Calculated properties

* NiBaO₃ [P6₃mc, hexagonal], point defect Re_Ni, 1 in every 6 substituted: DFT (PBEsol) total magnetic moment per cell 3 μ_B, largest on-site spin moment 1.072 μ_B
* CrPO5 [Cc], neutral O vacancy (site 2 of 5), 28-atom cell: DFT (PBEsol) total magnetic moment per cell 6 μ_B, largest on-site spin moment 1.971 μ_B
* Zn₅Hg₃S₅Se₃ [P3m1, trigonal], point defect I_Se (next to 4 Hg), 1 in every 9 substituted: BEEF-vdW (remark: doubtful: the moment doesn't fit the electron count, so bands are partly filled on this k-mesh) total magnetic moment per cell 0.552 μ_B, largest on-site spin moment 0.029 μ_B
* Mg3MnO4 [Cmmm], neutral Mn vacancy, 32-atom cell: r2SCAN+rVV10 total magnetic moment per cell 5 μ_B, largest on-site spin moment 4.311 μ_B
* Sr4IrO6 [R-3c], As substituting for O, 1 in 24: r2SCAN+D3(BJ) total magnetic moment per cell 3 μ_B, largest on-site spin moment 0.527 μ_B
* MnLi₂Br₄ [Cmmm, orthorhombic], point defect Pt_Li, 1 in every 8 substituted: DFT (r2SCAN) total magnetic moment per cell 21 μ_B, largest on-site spin moment 4.608 μ_B
* FrBe2BO3F2 [R32], N substituting for O, 1 in 12: DFT (PBEsol) total magnetic moment per cell 1 μ_B, largest on-site spin moment 0.463 μ_B
* CdAs₂ [I4₁22, tetragonal], point defect Mo_Cd, 1 in every 16 substituted: SCAN+rVV10 (remark: doubtful: the moment doesn't fit the electron count, so bands are partly filled on this k-mesh) total magnetic moment per cell 3.752 μ_B, largest on-site spin moment 2.892 μ_B
* CuRbO [I4/mmm, tetragonal], point defect Cd_Cu, 1 in every 12 substituted: DFT (PBEsol) (remark: doubtful: the moment doesn't fit the electron count, so bands are partly filled on this k-mesh) total magnetic moment per cell 0.778 μ_B, largest on-site spin moment 0.097 μ_B
* rhombohedral KNbO3 [R3m], Cd substituting for Nb, 1 in 7: DFT (r2SCAN) total magnetic moment per cell 3 μ_B, largest on-site spin moment 0.462 μ_B
* VZrI₆ [P-31m, trigonal], neutral point defect Arᵢ, supercell of 24 atoms: DFT (LDA) (remark: not the ground state; doubtful: the moment doesn't fit the electron count, so bands are partly filled on this k-mesh) total magnetic moment per cell 8.037 μ_B, largest on-site spin moment 2.177 μ_B
* MnBa₂S₃ [Pnma, orthorhombic], point defect Al_Mn, 25% Al substitution: DFT (PBEsol) (remark: not the ground state; doubtful: the moment doesn't fit the electron count, so bands are partly filled on this k-mesh) total magnetic moment per cell 14.4 μ_B, largest on-site spin moment 3.954 μ_B
* Bi₂MnSr [C2, monoclinic], neutral point defect V_Mn (site 2 of 2), supercell of 32 atoms: DFT (r2SCAN) (remark: doubtful: the moment doesn't fit the electron count, so bands are partly filled on this k-mesh) total magnetic moment per cell 3.522 μ_B, largest on-site spin moment 4.072 μ_B
* BaPbI, neutral I vacancy in a sheet, 24-atom cell: SOGGA (remark: doubtful) total magnetic moment per cell 0.500 μ_B, largest on-site spin moment 0.022 μ_B
* MoO₃-II, point defect Pt_Mo, 12.5% Pt substitution: rVV10 total magnetic moment per cell 2 μ_B, largest on-site spin moment 0.856 μ_B
* monoclinic InVO4 [C2/m], Pb substituting for In (site 1 of 2), 1 in 4: DFT (r2SCAN) total magnetic moment per cell 1 μ_B, largest on-site spin moment 0.193 μ_B